Ta(CH3)3Cl* → Ta(CH3)3* + Cl* on the Al-terminated Al3Ta(110) surface
functional: rev-vdW-DF2
Ta-Cl distance in the transition state (breaking bond): 3.53 Å
magnitude of the transition state's imaginary frequency (rigid slab): 57 cm-1
net Bader charge on the adsorbate in the transition state: -1.83 e
zero-point correction to the forward barrier: -0.03 eV